Computed values

At the LAK on r²SCAN geometries level, a Zn atom (bonded to 4 O; 3.17 Å from the defect) at an O vacancy (charge +2; the missing O was bonded to 2 Ga and 1 Zn; nearest metals Ga at 1.9 Å, Ga at 2.0 Å, Zn at 2.7 Å, Zn at 2.8 Å and Zn at 3.2 Å) in amorphous InGaZnO4 (cooled at 3 K/ps) (remark: such values missed their lab check; a learned potential made the glass) shows a ⁶⁷Zn NQCC (C_Q) of -18.4 MHz.